First-principles data

1. tetragonal Sn₂Sb (I4₁/amd): r²SCAN+rVV10 plasma frequency along a 7.14 eV, plasma frequency along b 7.14 eV, plasma frequency along c 7.55 eV, highest plasma frequency of any direction 7.55 eV